Simulation summary

Formula; Symmetry; System; Theory; Remark; Result; experiment
W4Te3S5; -; sheet; RPBE; doubtful: it includes the strain energy of another functional's geometry; alloy formation energy referenced to the corresponding WTe₂ and WS₂ sheets -29.56 meV per atom; -
zinc blende InP(110); -; 16.6 Å slab; PBEsol; -; valence band maximum below the vacuum level 5.18 eV; ionisation energy 5.69 eV (zincblende, (110) face, 300 K, photoemission)
Al₃P₂As(112̄0); P3m1; 5.9 Å slab; r2SCAN; doubtful: it includes the strain energy of another functional's geometry; γ_surf 1.03 J/m^2; -
BaSb₂O₆(112̄0); P3̄1m; 10.8 Å slab; r2SCAN; -; valence band maximum below the vacuum level 7.31 eV; -
RuNi; R3̄m; platinum atom occupying a nickel lattice site, 12.5% platinum-substituted, -0.8% equibiaxial strain in (0001) ∥ cubic {111}; LDA; -; average DOS within approximately ±0.4 eV of the Fermi level 1.298 states/eV per atom; -
Cd3ZnTe2Se2; Cmm2; -; Stillinger-Weber (force field); -; "VRH shear modulus G 25.10 GPa; Young's modulus E in the Hill approximation 64.80 GPa; ω_max(Γ) of the simulation cell 286.5 cm^-1; formation energy referenced to the P4̄3m phases of Cd₃ZnTe₄ and Cd₃ZnSe₄ 14.93 meV per atom; νH 0.290; longitudinal wave speed cL in a polycrystal 3.838 km s⁻¹"; -
ordered LiI₀.₅Cl₀.₅; P4/mmm; -; PET-OMAD-S (machine-learned potential); doubtful: the cell and its end members may not have kept one structure; formation energy referenced to the Fm3̄m phases of LiCl and LiI 78.62 meV per atom; -
ordered Ge₀.₂₅Si₀.₇₅; P3m1; neutral germanium-site vacancy (site 4 of 4), periodic cell with 48 atoms; PBE; doubtful: the moment doesn't fit the electron count, so bands are partly filled on this k-mesh; calculated HOMO-LUMO gap 0.000 eV; -
Cd₂PCl; -; (112̄0)-oriented film, around 9 Å in thickness, indices relative to the ordered structure's axes, outermost P exchanged for As; HSE06@PBE; -; valence band maximum below the vacuum level 5.64 eV; -
In₅AlSb₆; Cm; -; PBE; -; "lattice parameter along the a axis 20.19 Å; unit-cell parameter b 4.647 Å; unit cell dimension c 9.300 Å; β (conventional cell) 103.3 deg"; -
In₂Ga₂AlAs₅(112̄0); R3m; 8.4 Å slab; PET-MAD-S 1.6 (machine-learned potential); -; γ_surf 0.61 J/m^2; -
ZrN; I4/mmm; carbon atom occupying a nitrogen lattice site, 6.25% C doping, -3% biaxial strain in the (001) plane; PBE; -; "lattice parameter along the a axis 3.153 Å; unit cell dimension c 4.664 Å; average of the 6 shortest interatomic distances from the doping site 2.251 Å; volume change per atom 0.152 %"; -